crystal & system & theory & isotropic ¹⁷O hyperfine coupling a [MHz] & axial ¹⁷O hyperfine coupling b (A∥ = a + 2b) [MHz] & quadrupole coupling eQVzz/h of ¹⁷O [MHz] & field-gradient asymmetry η & net spin on the atom (in its Voronoi cell) [electrons] & net p spin on the atom (in its PAW sphere) [electrons] \\
\hline
monoclinic hafnium(IV) oxide & Zr_Hf-V_O, charge -1, spin 1/2, on the O site with 4 Hf at a mean 2.20 Å, about C1 symmetry, nucleus: O with 2 Hf at 2.00 to 2.08 Å and 1 Zr at 2.12 Å, 2.12 Å from the atom with the most spin & HSE & -0.77 & -3.36 & 0.97 & 0.29 & 0.051 & 0.010 \\